Simulation summary

Compound  Space group  Case  measured  Theory  Calculated E$_{gap}$ [eV]
ordered ScGa$_{0.5}$Al$_{0.5}$O$_{3}$  R3, #146  10 GPa  -  PBEsol  4.92
orthorhombic platinum silicide  Pnma, #62  -  band gap = 0 eV (B31, a metal, no gap)  PW91  0.00
ordered Hf$_{0.75}$Zr$_{0.25}$C  Cmmm, #65  +1.5% uniaxial deformation along [100]  -  PBEsol  0.00
ZnHgBr4  -  sheet  -  LDA  1.88
InBiSe$_{3}$  -  2D form, ε$_{yy}$ = +3.6%, other strain components zero, y in-plane and ⊥ shortest lattice vector  -  LDA  0.62
ordered InTe$_{0.5}$Se$_{0.5}$  R3m, #160  -4.5% (0001) biaxial strain  -  LDA (VWN)  0.43
CuBiNF  P3m1  -  -  PW91  0.49
H4SnN2F2  C2/m  +2.25% shear strain between [001] and [010]  -  GW (G₀W₀@PBE)  5.54
cubic barium zirconate  -  -3% (001) biaxial strain  unstrained BaZrO3 (cubic perovskite, Pm-3m): band gap = 5.3 eV  HSE06  4.61
NiAs-type molybdenum mononitride  -  sheared by +4.5% between the [1$\bar{1}$00] and [11$\bar{2}$0] axes  unstrained MoN (phase not stated): band gap = 0 eV (a metal, no gap)  SCAN  0.00
AlGaInP$_{3}$  Cm, #8  4 GPa  -  r2SCAN  1.79
Zn$_{2}$CdSnO$_{4}$  Amm2, #38  -  -  WC  0.29
ordered Cs$_{2}$Na$_{0.5}$Li$_{0.5}$SbCl$_{6}$  I4/mmm, #139  -3% uniaxial deformation along [001]  -  r2SCAN  1.30
GeSnO4  F-43m  -  -  HSE06  3.68
SnZrSrBaO$_{6}$  F$\bar{4}$3m, #216  -  -  r2SCAN  5.07
ordered In$_{0.5}$Ga$_{0.5}$AlS$_{3}$  Cm, #8  -  -  PBE  1.31
ordered AlP$_{0.5}$As$_{0.5}$  R3m, #160  -  -  r2SCAN+rVV10  1.60
Fe5Co2  Fmmm  +0.8% biaxial strain in the (001) plane  -  r2SCAN  0.00
Y2SSe2  P-6m2  -1% biaxial strain in the (0001) plane  -  PBE  0.83
ordered Ga$_{0.5}$AlIn$_{0.5}$O$_{3}$  R3, #146  -  -  optB88-vdW  3.25
Al$_{3}$P$_{2}$As  P3m1, #156  constrained to the Ga$_{3}$P$_{2}$As lattice  -  r2SCAN  1.68
defect chalcopyrite mercury gallium selenide  -  -  band gap = 1.95 eV (300 K, unpolarized, optical absorption)  GLLB-SC  1.72
InSc$_{2}$N$_{3}$  P$\bar{3}$m1, #164  -  -  PBEsol  0.98
PbBaCs$_{2}$Cl$_{6}$  P4/mmm, #123  -  -  PBE+D3  2.72